DFT results

RuO₄ on α-cristobalite SiO₂(101) with 2.4 trimethylsiloxy and 2.4 OH groups per nm² (molecular adsorption, coverage 0.61 nm⁻²) was studied in RPBE-D3//r2SCAN+rVV10 (remark: not checked against measurements; one of several forms of this termination; at best metastable, as a reacted form is lower in r2SCAN+rVV10), where its adsorption energy (negative if bound) equals -0.51 eV.
An O atom (bonded to 1 In, 1 Ga and 1 Zn; 2.99 Å from the defect) at an O vacancy (charge 0; the missing O was bonded to 2 In, 1 Ga and 1 Zn; nearest metals Ga at 1.5 Å, Zn at 1.8 Å, In at 2.0 Å, In at 2.5 Å and Zn at 3.3 Å) in a-InGaZnO₄ (cooling rate 3 K/ps) was studied in HSE06 on r2SCAN geometries (remark: such values missed their lab check; a learned potential made the glass), where its quadrupole coupling C_Q of ¹⁷O equals 5.93 MHz.
Within r2SCAN, an O atom (neighbours Ga at 1.85 Å (which has 4 O), Ga at 1.87 Å (3 O), Zn at 1.95 Å (4 O); 1.81 Å from the defect) at an O vacancy holding one H (charge -1; as H on metal; the missing O was bonded to 2 Ga and 1 Zn; nearest metals Ga at 1.9 Å, Zn at 1.9 Å, Ga at 2.4 Å, Zn at 3.2 Å and Ga at 3.3 Å) in Ga-Zn-O in the amorphous phase (Ga:Zn at. ratio 1:1) (remark: such values missed their lab check; a learned potential made the glass; metals trap two of the electrons, and in HSE06 such forms are almost never as stable as charge +1) is found to have a quadrupole coupling C_Q of ¹⁷O of 5.25 MHz and a field-gradient asymmetry η of 0.33.
The Sn-vacancy pair (Sn_Hf–V_O) in monoclinic hafnium oxide [P2₁/c, no. 14] (O sublattice position coordinated by 3 Hf atoms, mean separation 2.08 Å, total spin magnetization 0 μB (charge state +2), 1 μB (charge state +1), metastable state of the +1 defect) was studied in r2SCAN (remark: one charge is never the lowest (negative U)), where its mass-weighted displacement ΔQ between the charge states (+2/+1) equals 3.94 amu^½ Å and its largest displacement of an atom between the charge states (+2/+1) equals 0.41 Å.
Within ωB97X-D3(BJ), gas-phase silyl group transfer between SiH₃I and SiH₄ producing Si₂H₆ and HI is found to have a reaction entropy at 298 K and 1 bar of 4.6 J/(mol K) and a zero-point contribution to the reaction enthalpy of -6.0 kJ/mol.
A surface O atom (bonded to H and Al, and to Ti of the adsorbate; 0.7 Å below the adsorbate-free surface's top heavy atom) beside intact adsorbed TiI4 on am-Al₂O₃ with a surface OH concentration of 7.2 per nm² (surface concentration Γ = 0.90 nm⁻²) was studied in r2SCAN ΔSCF on r2SCAN+rVV10 geometries (remark: its lab check passed, but had no case like this; one small patch, and a learned potential made the glass; the surface is metastable, as it has a lower form; partly dissociated, with a bond stretched by over 18%; a bond of the surface opens), where its core-level O 1s binding energy (from the vacuum level of the adsorbate-free surface, calibrated to one measured line) equals 536.65 eV, its core-level O 1s binding-energy shift (relative to the substrate's own line) equals 0.62 eV, its initial-state part of the O 1s shift (relative to the substrate's own line) equals 0.82 eV and its final-state (screening) part of the O 1s shift (relative to the substrate's own line) equals -0.20 eV.
Within HSE06, the Mg-vacancy pair (Mg_Si–V_N) in beta-silicon nitride (N site type: 3 × Si at mean 1.74 Å, spin polarization 1 μB at q = -2 and 0 μB at q = -3) (remark: the pair isn't bound at some charges; such barriers missed their lab check, and real ones can be far lower) is found to have a classical capture barrier from the configuration-coordinate curves (electron capture at charge -2) of 0.00 eV and a Marcus capture barrier (electron capture at charge -2) of 0.00 eV.
The reaction Mo(cht)(CO)3 → Mo(cht)(CO)2* + CO* (Mo(cht)(CO)3 = tricarbonyl(cycloheptatriene)molybdenum) at a full inhibitor layer of pyridine (bound by pyridine → C5H4N* + ½ H2; 4.6 per nm²), less one molecule per cell, on clean (110) surface of molybdenum (cell footprint 1.54 nm², gas pressure set to 10 Pa) was studied in transition-state theory on rev-vdW-DF2//r2SCAN+rVV10 (remark: not checked against measurements; a spectator ligand has slipped on or left its metal; from a constrained structure, not a true saddle; the inhibitors move aside, over an unknown barrier; the top may be a constrained point on the way into the layer; with estimated vibrations), where its log10 of the net rate per site in s⁻¹, ignoring competing reactions (150 °C) equals -13.9, its log10 of the net rate per site in s⁻¹, ignoring competing reactions (250 °C) equals -11.9 and its log10 of the net rate per site in s⁻¹, ignoring competing reactions (350 °C) equals -10.5.
The reaction Ru(C6H6)(chd) → Ru(chd)* + C6H6* (Ru(C6H6)(chd) = (benzene)(1,3-cyclohexadiene)ruthenium) at a full inhibitor layer of bis(dimethylamino)dimethylsilane (bound by SiMe2(NMe2)2 → SiC6H17N2* + ½ H2; 1.9 per nm²) on clean (0001) surface of ruthenium (cell footprint 1.57 nm², gas pressure set to 10 Pa) was studied in transition-state theory on r2SCAN+rVV10 (remark: not checked against measurements; a higher saddle may lie on the way; an unconfirmed saddle; the inhibitors move aside, over an unknown barrier; with estimated vibrations), where its log10 of the prefactor of the reaction from the adsorbed state in s⁻¹ (250 °C) equals 11.9 and its log10 of the rate constant of the reaction from the adsorbed state in s⁻¹ (250 °C) equals 3.2.
the sodium–barium neutral-atom pair in isolation (μ < 0 if Ba is δ−, lowest-energy electronic solution found) was studied in scalar-relativistic r2SCAN, where its dipole moment (1.8 Å apart) equals 2.44 D, its dipole moment (2 Å apart) equals 2.16 D, its dipole moment (2.2 Å apart) equals 1.85 D, its dipole moment (2.4 Å apart) equals 1.56 D, its dipole moment (2.6 Å apart) equals 1.34 D and its dipole moment (2.8 Å apart) equals 1.20 D.
Within r2SCAN+rVV10, one Ar atom in borophosphosilicate glass (BPSG) with 3 B and 2 P atoms per 14 Si atoms (Si₂₈B₆P₄O₇₅ cell) (at the limiting constriction of one cell, ringed by 5 Si, 1 B, 1 P and 7 O atoms, centre 2.04 Å from the nearest atom of the unperturbed matrix, nearest contact Ar–O at 2.60 Å, in the transition state) (remark: the glass is a bond-switching model) is found to have a harmonic wavenumber of the guest with the glass held still (highest mode) of 250 cm-1 and a harmonic wavenumber of the guest with the glass held still (2nd highest mode) of 180 cm-1.
The reaction SiHCl(g) + H* → SiH2Cl* (insertion in a surface bond) at a surface Si atom at a step's edge on stepped H-covered Si(001)-(2×1) with SB steps of the nonrebonded type (lateral cell area of 4.73 nm²) was studied in transition-state theory on RPBE//r2SCAN+rVV10 (remark: not checked against measurements), where its log10 of the rate of crossing the barrier in s⁻¹ (from the gas at 1 Torr, per free site, 400 °C) equals -0.2, its log10 of the rate of crossing the barrier in s⁻¹ (from the gas at 1 Torr, per free site, 600 °C) equals 0.2, its log10 of the rate of crossing the barrier in s⁻¹ (from the gas at 1 Torr, per free site, 800 °C) equals 0.5 and its log10 of the rate of crossing the barrier in s⁻¹ (from the gas at 1 Torr, per free site, 1000 °C) equals 0.7.
Within transition-state theory on rev-vdW-DF2//r2SCAN+rVV10, the reaction C5H13O2Si* + H2O → C5H14O2Si + OH* at a full inhibitor layer of trimethoxy(propyl)silane (bound by Si(nPr)(OMe)3 → SiC5H13O2* + CH2O* + ½ H2; 2.0 per nm²) on clean (110) surface of tungsten (cell footprint 1.48 nm², gas pressure set to 10 Pa) (remark: r2SCAN+rVV10 missed its lab check on layers' densities and losses; a higher saddle may lie on the way; the reference surface relaxed to a lower form) is found to have a Arrhenius activation energy of the reaction from the adsorbed state (250 °C) of 0.15 eV, a log10 of the rate constant of the reaction from the adsorbed state in s⁻¹ (250 °C) of 12.0 and a log10 of the reaction probability per collision (250 °C) of -3.3.
the reaction CoH(PF3)4(g) + Al(C2H5)3(g) → CoAl(s) + 4 PF3(g) + 3 C2H4(g) + 2 H2(g) was studied in optB88-vdW//rev-vdW-DF2 (remark: this method missed its lab check, putting depositions too far uphill), where its electronic reaction energy equals 3.56 eV, its reaction free energy with each gas at 1 bar (200 °C) equals -1.85 eV, its reaction free energy with each gas at 1 bar (300 °C) equals -2.83 eV and its reaction free energy with each gas at 1 bar (400 °C) equals -3.79 eV.
Within PBE0-D3(BJ)//ωB97X-D3(BJ), the gas-phase dissociation Hdmamp → (CH3)2NCHC(CH3)2OH + H (parent molecule: 1-dimethylamino-2-methyl-2-propanol) (remark: not checked against measurements) is found to have a bond dissociation energy at 0 K of 3.73 eV.
Within transition-state theory on RPBE//r2SCAN+rVV10, the reaction CH3* + H* → CH4(g) (recombinative desorption) at the two atoms of one dimer (Ge-CH3 and Ge-H) on clean Ge(001)-(2×1) apart from the reaction site (lateral cell area of 2.56 nm²) (remark: r2SCAN+rVV10 missed its lab check on barriers) is found to have a log10 of the rate constant of crossing the barrier in s⁻¹ (300 °C) of -6.1, a log10 of the rate constant of crossing the barrier in s⁻¹ (400 °C) of -3.2 and a log10 of the rate constant of crossing the barrier in s⁻¹ (500 °C) of -1.0.
the gas-phase ion-pair formation e⁻ + C2H3F → CHF=CH⁺ (rearranged) + H⁻ + e⁻ (parent molecule: fluoroethylene) was studied in ωB97M-V//ωB97X-D3(BJ) (remark: not checked against measurements), where its thermochemical threshold energy at 0 K equals 12.67 eV.
Within r2SCAN with HSE06 band edges, interstitial H in rutile MgF2 [P42/mnm] is found to have a zero phonon line (hole capture at charge -1) of 6.66 eV, a relaxation energy (hole capture at charge -1) of 3.02 eV, a mean phonon energy (hole capture at charge -1) of 49 meV, a lower bound on the Huang Rhys factor (hole capture at charge -1) of 62.0, a classical barrier to nonradiative capture (hole capture at charge -1) of 1.10 eV and an emission width at 300 K (hole capture at charge -1) of 1.05 eV.
Within LC-ωPBE-D3(BJ)/SMD//B3LYP-D4, aqueous acid attack by H₃O⁺ on cluster-modeled SiO₂ (Si(OSiH₃)₂(OH)-OSiH₃) with hydrolytic Si-O bond rupture (3 additional explicit water molecules, 1 M etchant, associative mechanism) (remark: this method missed its lab check; a structure keeps a stray imaginary mode; probably too high, as the hydronium must stay beside the bond) is found to have a Gibbs energy of the second intermediate relative to the separated reactants (adduct, 25 °C) of 78.7 kJ/mol.
Within rev-vdW-DF2//r2SCAN+rVV10, the reaction HF(g) → F(surface) + 1/2 H2(g) on monolayer MoS₂ with 5.7 × 10¹⁴ cm⁻² of adsorbed fluorine (A = 1.40 nm² per surface cell) (remark: not checked against measurements; a rebuilt layer, which a real surface needn't reach; its electronic state is in doubt) is found to have a mean reaction energy (from zero up to this coverage) of 0.92 eV.
Within B2GP-PLYP-D3(BJ)//ωB97X-D3(BJ), gaseous Si(SiH3)2 (name: bis(silyl)silicon) is found to have an electronic energy of the triplet relative to the singlet of 0.38 eV.
a symmetric Σ = 11 [1-10] tilt boundary on the (113) plane of b.c.c. Fe was studied in RPBE (remark: the same calculation in r2SCAN missed its lab check), where its grain boundary energy equals 1.433 J/m².
Within PBE0-D3(BJ)//ωB97X-D3(BJ), the gas-phase ion-pair formation e⁻ + SnH2(SiH3) → SnH(SiH3)⁺ (rearranged) + H⁻ + e⁻ (remark: not checked against measurements) is found to have a thermochemical threshold energy at 0 K of 8.92 eV.